crystal; space group; case; functional; remark; ⁹¹Zr quadrupole coupling constant CQ [MHz]; Voronoi atomic spin population ρ [electrons]
HfZrO4; Pc; aluminum–hydrogen defect pair (Al_Zr–H_i), polar orthorhombic phase, Hf and Zr in alternate (001) planes, charge +1, spin 1/2, about C1 symmetry, nucleus: Zr with 7 O at 2.04 to 2.25 Å, 2.04 Å from the atom with the most spin; DD-PBE0 on HSE06 geometries; a lower, rearranged state exists; 32.3; -0.018